{"formula": "Fe1 Mg1 Pd2", "sg": "#47", "xc": "PBEsol", "remark": "not the ground state; doubtful", "magnetocrystalline anisotropy energy (positive for an easy axis) [meV atom⁻¹]": 0.062, "magnetocrystalline anisotropy energy per unit volume (positive values favor an easy axis) [MJ/m³]": 0.689}
{"formula": "Rh2AlGa", "sg": "P-3m1", "case": "3 + 3 superlattice", "xc": "PET-MAD-S 1.6 (machine-learned potential)", "average volume per atom [Å3/atom]": 13.3}